Computed values

zinc-blende InP (space group F-43m, cubic), defect pair of phosphorus on the indium site and a magnesium substitutional on indium, charge 0, C1 symmetry, local vibrational mode: the 6th highest of 12 found about its light atoms, mostly of atoms other than the defect's P and Mg, in a phonon gap by r²SCAN (remark: its lab check passed, but had no case like this; further local modes may be missing) → isotope shift of the harmonic wavenumber (²⁶Mg in place of ²⁴Mg at the defect's Mg) -0.4 cm-1
wurtzite GaN, defect pair of an oxygen substitutional on nitrogen and a boron substitutional on gallium, charge +1, Cs symmetry, local vibrational mode: the 4th highest of 10, in a phonon gap by r²SCAN (remark: its lab check passed, but had no case like this) → isotope shift of the harmonic wavenumber (¹⁸O in place of ¹⁶O at the defect's O) -16.3 cm-1
4H-SiC, defect pair of an oxygen substitutional on carbon and a boron substitutional on silicon, 4H polytype, charge 0, Cs symmetry, local vibrational mode: the only one, mostly of atoms other than the defect's B and O, in a phonon gap by r²SCAN (remark: its lab check passed, but had no case like this) → isotope shift of the harmonic wavenumber (¹⁰B in place of ¹¹B at the defect's B) 1.6 cm-1
tungstenite (WS2) (space group P63/mmc, hexagonal), defect pair of an interstitial hydrogen atom and a vacancy on the tungsten sublattice, 2H polytype, at the measured lattice, charge -2, Cs symmetry, local vibrational mode: the highest of 3, mainly a stretch of S-H by r²SCAN → isotope shift of the harmonic wavenumber (D in place of the defect's H) -724.2 cm-1, harmonic H/D wavenumber ratio (D in place of the defect's H) 1.394, isotope shift of the harmonic wavenumber (³⁴S in place of ³²S at an S 1.35 Å from the defect's H) -2.2 cm-1
bixbyite Y2O3, defect pair of a zirconium substitutional on yttrium and a silicon substitutional on yttrium, charge 0, C1 symmetry, local vibrational mode: the 2nd highest of 3, mainly a stretch of O-Si by r²SCAN (remark: its lab check passed, but had no case like this) → isotope shift of the harmonic wavenumber (³⁰Si in place of ²⁸Si at the defect's Si) -8.9 cm-1, isotope shift of the harmonic wavenumber (¹⁸O in place of ¹⁶O at an O 1.70 Å from the defect's Si) -21.7 cm-1
MgO (space group Fm-3m), N on O's site next to N on O's site, charge +3, C2v symmetry, local vibrational mode: the 2nd highest of 2, an asymmetric Mg-N-Mg stretch by r²SCAN (remark: its lab check passed, but had no case like this) → isotope shift of the harmonic wavenumber (¹⁵N in place of ¹⁴N at both of the defect's N) -10.4 cm-1
wurtzite AlN (space group P63mc, hexagonal), defect pair of interstitial nitrogen and an interstitial hydrogen atom, charge +1, C1 symmetry, local vibrational mode: the highest of 4, mainly a stretch of N-H by r²SCAN → isotope shift of the harmonic wavenumber (D in place of the defect's H) -858.7 cm-1, harmonic H/D wavenumber ratio (D in place of the defect's H) 1.371, isotope shift of the harmonic wavenumber (¹⁵N in place of ¹⁴N at the defect's N) -6.4 cm-1
c-In2O3, defect pair of a zinc substitutional on indium and a nitrogen substitutional on oxygen, charge -1, C1 symmetry, local vibrational mode: the only one, mainly a stretch of In-N by r²SCAN (remark: its lab check passed, but had no case like this) → isotope shift of the harmonic wavenumber (¹⁵N in place of ¹⁴N at the defect's N) -18.7 cm-1
diamond (C), defect pair of an interstitial hydrogen atom and substitutional sulfur, charge -1, Cs symmetry, local vibrational mode: the 2nd highest of 3, a bend or wag of H across its bond to S by r²SCAN → isotope shift of the harmonic wavenumber (D in place of the defect's H) -531.9 cm-1, harmonic H/D wavenumber ratio (D in place of the defect's H) 1.361
zinc-blende GaP, defect pair of an oxygen substitutional on phosphorus and a nitrogen substitutional on phosphorus, charge +1, Cs symmetry, local vibrational mode: the 2nd highest of 6 by r²SCAN → isotope shift of the harmonic wavenumber (¹⁵N in place of ¹⁴N at the defect's N) -13.9 cm-1
A-type La2O3, defect pair of a nitrogen substitutional on oxygen and a hafnium substitutional on lanthanum, charge 0, at a 4-fold site of O, C3v symmetry, local vibrational mode: the highest of 3, mainly a stretch of Hf-N by r²SCAN (remark: its lab check passed, but had no case like this) → isotope shift of the harmonic wavenumber (¹⁵N in place of ¹⁴N at the defect's N) -17.1 cm-1
zinc-blende SiGe, defect pair of an antimony substitutional on silicon and a boron substitutional on germanium, an ordered alloy, charge 0, C3v symmetry, local vibrational mode: the 2nd highest of 3 by r²SCAN → isotope shift of the harmonic wavenumber (¹⁰B in place of ¹¹B at the defect's B) 21.0 cm-1
HfO2 (space group Pca21), N on O's site next to Ti on Hf's site, charge +3, at a 3-fold site of O, C1 symmetry, local vibrational mode: the only one by r²SCAN (remark: its lab check passed, but had no case like this; the structure may be metastable in r2SCAN) → isotope shift of the harmonic wavenumber (¹⁵N in place of ¹⁴N at the defect's N) -18.8 cm-1
2H-WSe2, defect pair of an oxygen substitutional on selenium and a nitrogen substitutional on selenium, 2H polytype, at the measured lattice, charge -1, C3v symmetry, local vibrational mode: the highest of 5, shared by the defect's N and O by r²SCAN → isotope shift of the harmonic wavenumber (¹⁵N in place of ¹⁴N at the defect's N) -13.8 cm-1, isotope shift of the harmonic wavenumber (¹⁸O in place of ¹⁶O at the defect's O) -14.7 cm-1
cubic BAs, interstitial hydrogen atom, charge -1, C3v symmetry, local vibrational mode: the 2nd highest of 4, a bend or wag of H across its bond to B, 2-fold degenerate by r²SCAN → isotope shift of the harmonic wavenumber (D in place of the defect's H) -335.0 cm-1, harmonic H/D wavenumber ratio (D in place of the defect's H) 1.390
HfZrO4 (space group Pc), W on Hf's site next to interstitial H, polar orthorhombic phase, Hf and Zr in alternate (001) planes, charge -2, C1 symmetry, local vibrational mode: the highest of 3, mainly a stretch of W-H by r²SCAN → isotope shift of the harmonic wavenumber (D in place of the defect's H) -573.1 cm-1, harmonic H/D wavenumber ratio (D in place of the defect's H) 1.408
α-quartz GeO2 (space group P3121, trigonal), boron substitutional on germanium, charge -1, C2 symmetry, local vibrational mode: the 3rd highest of 4, in a phonon gap by r²SCAN (remark: its lab check passed, but had no case like this) → isotope shift of the harmonic wavenumber (¹⁰B in place of ¹¹B at the defect's B) 11.9 cm-1
wurtzite ZnO (space group P63mc), N on O's site next to Na on Zn's site, charge +2, C1 symmetry, local vibrational mode: the highest of 2, mainly a stretch of O-N by r²SCAN (remark: its lab check passed, but had no case like this) → isotope shift of the harmonic wavenumber (¹⁵N in place of ¹⁴N at the defect's N) -26.1 cm-1, isotope shift of the harmonic wavenumber (¹⁸O in place of ¹⁶O at an O 1.26 Å from the defect's N) -37.2 cm-1